With r2SCAN-D4//ωB97X-D3(BJ), we obtain for the gas-phase dissociative electron attachment e⁻ + NbO(OMe) → Nb(OMe) + O⁻ (remark: not checked against measurements) a thermochemical threshold energy at 0 K of 6.04 eV.

With ωB97M-V//ωB97X-D3(BJ), we obtain for the gas-phase dissociative electron attachment e⁻ + SiH2(CO) → SiH(CO)⁻ + H (remark: not checked against measurements) a thermochemical threshold energy at 0 K of 1.54 eV.

Calculations on the gas-phase ion-pair formation e⁻ + SiCl3(NEtMe) → SiCl2(NEtMe)⁺ + Cl⁻ + e⁻ with r2SCAN-D4//ωB97X-D3(BJ) (remark: not checked against measurements) yield a thermochemical threshold energy at 0 K of 7.70 eV.

With ωB97M-V//ωB97X-D3(BJ), we obtain for the gas-phase ion-pair formation e⁻ + Si(tBu)F3 → SiF3⁻ + tBu⁺ + e⁻ (remark: not checked against measurements) a thermochemical threshold energy at 0 K of 8.06 eV.

With B2GP-PLYP-D3(BJ)//ωB97X-D3(BJ), we obtain for the gas-phase ion-pair formation e⁻ + TaEtCl3 → TaCl3⁻ + C2H5⁺ + e⁻ (remark: not checked against measurements; a ground state's spin is unsure) a thermochemical threshold energy at 0 K of 9.60 eV.

Calculations on dissociative electron attachment to gas-phase POBr3 yielding POBr2⁻ + Br with ωB97M-V//ωB97X-D3(BJ) (remark: not checked against measurements) yield a thermochemical threshold energy at 0 K of -1.07 eV.

Calculations on the gas-phase dissociative ionization e⁻ + SiH3CH2SiH2Me → SiH3CHSiH2CH3⁺ (rearranged) + H + 2 e⁻ (parent molecule: 1,3-disilabutane) with r2SCAN-D4//ωB97X-D3(BJ) (remark: not checked against measurements) yield a thermochemical threshold energy at 0 K of 10.04 eV.

With ωB97M-V//ωB97X-D3(BJ), we obtain for the gas-phase dissociative ionization e⁻ + HfHF2 → HfHF + F⁺ + 2 e⁻ (remark: not checked against measurements; spin-contaminated) a thermochemical threshold energy at 0 K of 24.39 eV.

With PBE0-D3(BJ)//ωB97X-D3(BJ), we obtain for the gas-phase dissociative ionization e⁻ + TiF4(SMe2) → TiF4⁺ + Me2S + 2 e⁻ (remark: not checked against measurements) a thermochemical threshold energy at 0 K of 14.85 eV.

Calculations on the gas-phase ion-pair formation e⁻ + GeMe(OH)2 → Ge(OH)2⁺ + CH3⁻ + e⁻ with ωB97M-V//ωB97X-D3(BJ) (remark: not checked against measurements) yield a thermochemical threshold energy at 0 K of 10.60 eV.

Calculations on the Br⁻ + RuBr2⁺ ion-pair channel of gas-phase RuBr3 under electron impact with r2SCAN-D4//ωB97X-D3(BJ) (remark: not checked against measurements; a ground state's spin is unsure) yield a thermochemical threshold energy at 0 K of 8.09 eV.

With B2GP-PLYP-D3(BJ)//ωB97X-D3(BJ), we obtain for H⁻ production by DEA to gas-phase InHFCl with InFCl as the neutral fragment (remark: not checked against measurements) a thermochemical threshold energy at 0 K of 2.27 eV.

Calculations on dissociative ionization of gaseous Mn(CO)3 by electron impact to give Mn(CO)2 + CO⁺ + 2 e⁻ with r2SCAN-D4//ωB97X-D3(BJ) (remark: not checked against measurements) yield a thermochemical threshold energy at 0 K of 14.95 eV.

Calculations on the gas-phase dissociative electron attachment e⁻ + Mo(MeCp)(CO)2 → Mo(MeCp)(CO)⁻ + CO with ωB97M-V//ωB97X-D3(BJ) (remark: not checked against measurements; a ground state's spin is unsure) yield a thermochemical threshold energy at 0 K of 1.31 eV.

With r2SCAN-D4//ωB97X-D3(BJ), we obtain for the gas-phase ion-pair formation e⁻ + SnMe2(OMe)2 → SnMe(OMe)2⁺ + CH3⁻ + e⁻ (remark: not checked against measurements) a thermochemical threshold energy at 0 K of 9.77 eV.

With r2SCAN-D4//ωB97X-D3(BJ), we obtain for Cl⁻ production by DEA to gas-phase IrFCl2 with IrFCl as the neutral fragment (remark: not checked against measurements) a thermochemical threshold energy at 0 K of -0.80 eV.

With B2GP-PLYP-D3(BJ)//ωB97X-D3(BJ), we obtain for the gas-phase ion-pair formation e⁻ + Ta(O)Me2 → Ta(O)Me⁺ + CH3⁻ + e⁻ (remark: not checked against measurements) a thermochemical threshold energy at 0 K of 10.58 eV.

Calculations on the gas-phase dissociative electron attachment e⁻ + SMe → H2CS + H⁻ (parent molecule: methanethiyl radical) with PBE0-D3(BJ)//ωB97X-D3(BJ) (remark: not checked against measurements) yield a thermochemical threshold energy at 0 K of 1.74 eV.

With r2SCAN-D4//ωB97X-D3(BJ), we obtain for the gas-phase dissociative electron attachment e⁻ + TaF4(SMe) → TaF3(SMe) + F⁻ (remark: not checked against measurements) a thermochemical threshold energy at 0 K of 2.76 eV.

Calculations on Br⁻ production by DEA to gas-phase SiCl2Br with SiCl2 as the neutral fragment with B2GP-PLYP-D3(BJ)//ωB97X-D3(BJ) (remark: not checked against measurements) yield a thermochemical threshold energy at 0 K of -1.07 eV.

Calculations on the gas-phase electron-impact dissociative ionization Rh(OAc) + e⁻ → OAc⁺ (rearranged) + Rh + 2e⁻ with B2GP-PLYP-D3(BJ)//ωB97X-D3(BJ) (remark: not checked against measurements; a ground state's spin is unsure; an atom's spin-orbit lowering may be too small) yield a thermochemical threshold energy at 0 K of 11.16 eV.

Calculations on dissociative electron attachment to gas-phase CClBrI2 yielding CClI2⁻ + Br with B2GP-PLYP-D3(BJ)//ωB97X-D3(BJ) (remark: not checked against measurements) yield a thermochemical threshold energy at 0 K of -0.05 eV.

With B2GP-PLYP-D3(BJ)//ωB97X-D3(BJ), we obtain for the gas-phase reaction e + (CF3CO)2O → CF3C(O)OC(O)CF2⁺ + F + 2e with rearrangement of the fragment ion (parent molecule: trifluoroacetic anhydride) (remark: this method's mean absolute error is over its lab check's limit) a thermochemical threshold energy at 0 K of 12.95 eV.

With B2GP-PLYP-D3(BJ)//ωB97X-D3(BJ), we obtain for the production of OH⁻ plus Re(OH) by dissociative attachment of a free electron to vapor-phase Re(OH)2 (remark: not checked against measurements; a ground state's spin is unsure) a thermochemical threshold energy at 0 K of 2.85 eV.